Calculated properties

| Crystal | Case | Method | Remark | a_iso(⁹¹Zr) [MHz] |
|---|---|---|---|---|
| baddeleyite (ZrO2) | complex of a silicon-for-zirconium substitution and an yttrium-for-zirconium substitution (Si_Zr–Y_Zr), charge 0, spin 1/2, about C1 symmetry, nucleus: Zr with 7 O at 2.03 to 2.28 Å, 4.24 Å from the atom with the most spin | r²SCAN on HSE06 geometries | a lower, rearranged state exists; the isotropic part is numerically unsure by about 3 MHz; the isotropic part lacks core polarization; in a test radical the isotropic part was over 25% off the all-electron value | -24.4 |